{"formula": "regular indium-oxygen bond near the interface of amorphous Al2O3 on amorphous In3GaZn2O8", "case": "1.7 Å into the amorphous In3GaZn2O8 from interface 1, total charge 0, reaction: among the atoms of In-O + HF, a step that breaks In-O, Zn-O, O-Al and O-H and forms Ga-F, In-O, In-O and O-H", "xc": "r2SCAN + transition-state theory with a kT/h prefactor", "remark": "one path at one site in one model; a more direct path may be much lower; not checked against measurements", "log10 of the zero-point-corrected forward rate per second (at 125 °C)": 4.3, "log10 of the zero-point-corrected forward rate per second (at 400 °C)": 8.1, "log10 of the zero-point-corrected reverse rate per second (at 125 °C)": -6.9, "log10 of the zero-point-corrected reverse rate per second (at 400 °C)": 1.5}